Computed values

Formula, Space group, Theory, Remark, net magnetization [μ_B/atom]
NiAl3O4(OH)4, P-1, r²SCAN+U, the magnetic order is undecided, 0.06
IrBiSb, P21/c, DFT (r2SCAN), -, 0.00